{"formula": "an SnS-type monolayer of SnSe", "case": "at -1% biaxial strain, relaxed from a polar start", "xc": "DFT (LDA)", "remark": "not checked against measurements; it has no polar well", "lattice period along the armchair axis [Å]": 4.155, "zigzag-direction cell parameter [Å]": 4.156, "height difference h between the uppermost and lowermost atomic planes [Å]": 2.73, "armchair component of the polar cation displacement [Å]": -0.002, "σAC (2D stress along armchair, positive for tension) [N/m]": -0.96, "zigzag component of the 2D stress (tension taken as positive) [N/m]": -0.95}
{"formula": "single layer of SnS-type SnS", "case": "ε_biaxial = -4%, optimised from a polar initial guess", "xc": "DFT-r2SCAN", "remark": "not checked against measurements", "lattice period along the armchair axis [Å]": 4.305, "zigzag-direction cell parameter [Å]": 3.789, "height difference h between the uppermost and lowermost atomic planes [Å]": 3.08, "armchair component of the polar cation displacement [Å]": 0.394, "in-plane 2D polarization [pC/m]": 354, "effective charge per metal atom averaged over the polar displacement [e]": 4.6}